{"compound": "cubic indium phosphide", "space_group": "F-43m, no. 216", "system": "beryllium interstitial at the P-core 30-degree Shockley partial, Burgers vector 1/6⟨112⟩, line along ⟨110⟩, glide plane (111), core structure: glide set, with its core atoms paired along the line, one defect per 16.7 Å of line", "method": "r²SCAN", "remark": "this method missed its lab check in Si", "Eb to the dislocation (Eb > 0 attractive), EF at midgap, q_core = 0, q_bulk = +2 [eV]": 1.72}
{"compound": "hexagonal silicon carbide", "space_group": "P6_3mc, no. 186", "system": "Na_i at the 90° C-core Shockley partial in the basal plane, 4H polytype, Burgers vector 1/3⟨1-100⟩, line along ⟨11-20⟩, glide plane (0001), core structure: glide set, with the single-period reconstruction, one defect per 12.3 Å of line", "method": "dielectric-dependent r²SCAN hybrid on r²SCAN geometries", "remark": "the same calculation in r2SCAN missed its lab check in Si; the clean core has a lower form, which was corrected for", "dislocation binding energy of the defect with charge +1, positive if attractive [eV]": 2.13}
{"compound": "cubic gallium arsenide", "space_group": "F-43m, no. 216", "system": "substitutional B on the Ga site at the Ga core of a Lomer dislocation, Burgers vector 1/2⟨110⟩, line along ⟨110⟩, glide plane (001), core structure: 5/7 ring, one defect per 16.0 Å of line", "method": "HSE06 on r²SCAN geometries", "remark": "the same calculation in r2SCAN missed its lab check in Si; the crystal between the cell's cores is strongly sheared", "defect–dislocation binding energy at EF = EV + 0.28 eV, positive for attraction [eV]": 1.13, "defect–dislocation binding energy at EF = EV + 0.69 eV, positive for attraction [eV]": 1.13}
{"compound": "hexagonal gallium nitride", "space_group": "P6_3mc, no. 186", "system": "Ga-site Fe at an a-type TED, Burgers vector 1/3⟨11-20⟩, line along [0001], glide plane (1-100), core structure: 8 ring, one defect per 10.4 Å of line", "method": "r²SCAN", "remark": "this method missed its lab check in Si", "defect–dislocation binding energy at EF = EV + 0.5 eV, positive for attraction [eV]": 0.91, "defect–dislocation binding energy at EF = EV + 2.03 eV, positive for attraction [eV]": 1.00}
{"compound": "cubic silicon", "space_group": "Fd-3m, no. 227", "system": "90° Shockley partial dislocation with an V interstitial, Burgers vector 1/6⟨112⟩, line along ⟨110⟩, glide plane (111), core structure: glide set, with the double-period reconstruction, one defect per 15.4 Å of line", "method": "r²SCAN", "remark": "this method missed its lab check", "dislocation binding energy of the defect with charge +1, positive if attractive [eV]": 0.38, "dislocation binding energy of the defect with charge +2, positive if attractive [eV]": 0.22, "dislocation binding energy of the defect with charge 0, positive if attractive [eV]": 0.40}